Calculated properties

According to DFT (LDA), NbLiS2 (P-3m1) (remark: doubtful: it includes the strain energy of another functional's geometry) has an energy relative to the P63/mmc order of 289.9 meV/atom.

At the DFT-PBEsol level, WCrN2 (P-3m1) (remark: doubtful: it includes the strain energy of another functional's geometry) shows an energy relative to the P63/mmc order of 41.79 meV/atom.

According to HSEsol, LiNaSe2 (P-3m1) (remark: doubtful: it includes the strain energy of another functional's geometry) has an energy relative to the P63/mmc order of -10.28 meV/atom.

At the PW91 level, CoRh (P3m1) (P3m1 configuration, 38% heteroatomic pairs) (remark: doubtful: it includes the strain energy of another functional's geometry) shows an energy relative to the P63/mmc order of -1.779 meV/atom.